{"formula": "BiInHf2O8", "sg": "P2", "xc": "DFT-PBEsol", "energy of formation [eV/atom]": -2.34}
{"formula": "Ti4Pb4SrBa7O24", "sg": "P-43m", "xc": "DFT-r2SCAN", "energy of formation [eV/atom]": -2.65}
{"formula": "hexagonal VP(10-10) on hexagonal AlN(10-10)", "xc": "r2SCAN+rVV10", "shortest distance across [Å]": 1.78, "interface dipole [eV]": 1.08}
{"formula": "Ge/AlAsP (50% P) interface (substrate: GaAs(110))", "xc": "HSE06+SOC", "hole barrier from the first layer into the second [eV]": 1.43, "theoretical first layer's gap [eV]": 0.711, "theoretical second layer's gap [eV]": 2.00}